Calculated properties

MoTe$_{2}$, nanosheet
functional: optB86b-vdW
ionization energy: 5.05 eV

Bi$_{2}$SeTe$_{2}$, nanosheet, bilayer, one layer rotated by 180°, Te directly above Se
functional: r2SCAN+D3(BJ)
remark: doubtful
ionization energy: 6.02 eV

WTe$_{2}$, nanosheet, bilayer, one layer rotated by 180°, Te directly above W
functional: DFT-PBE
ionization energy: 4.63 eV

ordered In$_{0.5}$Ga$_{0.5}$S, nanosheet
functional: DFT (r2SCAN)
remark: doubtful
ionization energy: 6.80 eV

GaS, nanosheet
functional: MS2
ionization energy: 6.51 eV

GaSe, nanosheet, bilayer, parallel stacking, Se above a hollow site
functional: PBEsol+D3(BJ)
ionization energy: 5.40 eV

SnO2, sheet
functional: DFT-PBEsol
ionization energy: 8.43 eV

SnSSe, nanosheet, bilayer, one layer rotated by 180°, S directly above Se
functional: r2SCAN+D3(BJ)
remark: doubtful
ionization energy: 6.04 eV

InGaSeTe, sheet, two layers, turned 180°, Te over Se
functional: HSEsol
remark: doubtful
ionization energy: 6.22 eV

SnS$_{2}$, nanosheet, bilayer, 180° twist, S on top of S
functional: HSEsol
ionization energy: 7.37 eV

MoSTe, sheet, two layers, parallel, Te over a hollow
functional: PBE+D3(BJ)
remark: doubtful
ionization energy: 5.88 eV

BN, nanosheet, bilayer, 180° twist, N above a hollow site
functional: hybrid DFT (HSE06)
remark: doubtful: the step to a band edge, which was taken from another method's bands, may not hold here
ionization energy: 6.61 eV

InTe, nanosheet, bilayer, 180° twist, Te on top of Te
functional: PBE+D3(BJ)
ionization energy: 5.19 eV

HfSSe, nanosheet, bilayer, 180° twist, S on top of S
functional: PBE+D3(BJ)
ionization energy: 5.69 eV

InGaSe2, sheet, two layers, turned 180°, Se over Se
functional: r2SCAN+D3(BJ)
remark: doubtful
ionization energy: 5.74 eV

BiSbSe$_{2}$Te, nanosheet, bilayer, 0° twist, Se atop Sb
functional: HSEsol
remark: doubtful
ionization energy: 5.70 eV

MoS$_{2}$, nanosheet, bilayer, 180° twist, S on top of S
functional: rev-vdW-DF2
ionization energy: 5.90 eV

ZrS2, sheet
functional: DFT-PBE
ionization energy: 6.35 eV

InSe, nanosheet, bilayer, 180° twist, Se on top of Se
functional: PBE+D3(BJ)
ionization energy: 5.73 eV

ordered In$_{0.5}$Ga$_{0.5}$S$_{0.5}$Te$_{0.5}$, nanosheet
functional: DFT (LDA)
remark: doubtful
ionization energy: 5.50 eV

In2SeS, sheet, two layers, parallel, Se over a hollow
functional: PBE+D3(BJ)
remark: doubtful
ionization energy: 6.02 eV

ScBiSe$_{2}$Te, nanosheet, bilayer, one layer rotated by 180°, Te directly above Sc
functional: PBE+D3(BJ)
remark: doubtful
ionization energy: 6.17 eV

BiSbSeTe$_{2}$, nanosheet, bilayer, 0° twist, Te atop Te
functional: hybrid DFT (HSE06)
remark: doubtful
ionization energy: 5.11 eV

SnSe2, sheet, two layers, turned 180°, Se over Se
functional: PBE+D3
ionization energy: 5.76 eV

MoSe$_{2}$, nanosheet, bilayer, one layer rotated by 180°, Se directly above Mo
functional: DFT (r2SCAN)
ionization energy: 5.26 eV

BiSbSTe$_{2}$, nanosheet, bilayer, 0° twist, Te atop Sb
functional: PBE+D3
remark: doubtful
ionization energy: 4.96 eV

GeBrI, nanosheet, bilayer, 180° twist, I on top of I
functional: hybrid DFT (HSE06)
remark: doubtful
ionization energy: 6.93 eV

PbI2, sheet, two layers, turned 180°, I over I
functional: PBE+D3(BJ)
ionization energy: 6.19 eV

CdSc$_{2}$Se$_{4}$, nanosheet, bilayer, 0° twist, Se atop Se
functional: PBE+D3(BJ)
ionization energy: 5.43 eV

BiSbSe3, sheet, two layers, turned 180°, Se over Sb
functional: PBEsol+D3
remark: doubtful
ionization energy: 5.50 eV

WSe2, sheet, two layers, turned 180°, Se over W
functional: rev-vdW-DF2
ionization energy: 5.25 eV

Sb2SSeTe, isolated sheet, parallel bilayer, Te-on-Se stacking
functional: PBE+D3
remark: doubtful
ionization energy: 5.85 eV